pristine W(110), reaction Hf(OiPr)4 → Hf(OiPr)3* + OiPr* (Hf(OiPr)4 = tetraisopropoxohafnium) at a full inhibitor layer of (dimethylamino)trimethylsilane (bound by SiMe3(NMe2) → SiC5H14N* + ½ H2; 2.0 per nm²), supercell area of 1.48 nm²
functional: r²SCAN+rVV10
remark: not checked against measurements; the inhibitors move aside, over an unknown barrier
ETS − E(separated reactants): 2.22 eV
activation barrier relative to the adsorbed state: 3.06 eV
transition-state energy difference between the inhibited and uninhibited surfaces (inhibited − uninhibited, each at its best site): 5.70 eV

dried a-SiO2 with strained, exposed Si sites and 1.4 free OH/nm², reaction [C6H6N]* + Ru(tmm)(CO)3 → [C6H6N]Ru(tmm)(CO)2* + CO (Ru(tmm)(CO)3 = tricarbonyl(trimethylenemethane)ruthenium) at a full inhibitor layer of aniline (bound by aniline → C6H6N* + H*; 1.4 per nm²), supercell area of 1.45 nm²
functional: optB88-vdW//r²SCAN+rVV10
remark: not checked against measurements; an unconfirmed saddle; one patch of a glass that a learned potential made; the slab has a lower form
ETS − E(separated reactants): 0.94 eV
activation barrier relative to the adsorbed state: 1.80 eV

pristine Ru(0001), reaction Mo(cht)(CO)3 → C10H7MoO3* + H* (by C-H scission; Mo(cht)(CO)3 = tricarbonyl(cycloheptatriene)molybdenum), supercell area of 1.01 nm²
functional: rev-vdW-DF2//r²SCAN+rVV10
remark: r2SCAN+rVV10 missed its lab check on barriers
ETS − E(separated reactants): -3.51 eV

clean TiN(100) surface, reaction MoO2Br2 → MoO2Br* + Br* at a full inhibitor layer of butanethiol (bound by BuSH → C4H9S* + ½ H2; 5.6 per nm²), supercell area of 1.78 nm²
functional: rev-vdW-DF2//r²SCAN+rVV10
remark: not checked against measurements; from a constrained structure, not a true saddle; other bonds change too; the inhibitors move aside, over an unknown barrier; the reference layer relaxed to a lower form; the top may be a constrained point on the way into the layer
ETS − E(separated reactants): 1.27 eV
transition-state energy difference between the inhibited and uninhibited surfaces (inhibited − uninhibited, each at its best site): 4.75 eV

β-Si3N4(0001) with surface group densities of 6.0 nm⁻² (OH) and 6.0 nm⁻² (NH), reaction O-H* + MoOF4 → O-MoOF3* + HF, supercell area of 1.50 nm²
functional: HSE06-D3(BJ)//r²SCAN+rVV10
remark: r2SCAN+rVV10 missed its lab check on barriers; from a constrained structure, not a true saddle; the slab has a lower form
ETS − E(separated reactants): 0.08 eV

amorphous Al2O3 with 7.2 OH per 100 Å² of surface, reaction O-H* + MoO2Cl2 → O-MoO2Cl* + HCl at a full inhibitor layer of CF3COOH (bound by CF3COOH + OH* → C2O2F3* + H2O; 3.6 per nm²), supercell area of 1.11 nm²
functional: HSE06-D3(BJ)//r²SCAN+rVV10
remark: not checked against measurements; an unconfirmed saddle; one patch of a glass that a learned potential made; the slab has a lower form
ETS − E(separated reactants): 0.82 eV
activation barrier relative to the adsorbed state: 1.53 eV

vitreous HfO2, reaction Hf-O + H2 → Hf-H + H-O of one molecule with one Hf-O bond, single 2.35 Å bond picked for low TS energy, attacked Hf 6-fold coordinated by O, leaving O 3-fold coordinated by Hf with its other bonds at 101° and 139° to this one
functional: rev-vdW-DF2 on r²SCAN+rVV10 geometries
remark: barely checked against measurements; a learned potential made the glass; probably about 0.2 eV too low, to judge by coupled cluster on molecules; the search is unsure in glasses with a metal
energy of the transition state with respect to the separated reactants (free molecule and glass): 0.88 eV
energy barrier relative to the most stable pre-reaction complex at the bond: 0.33 eV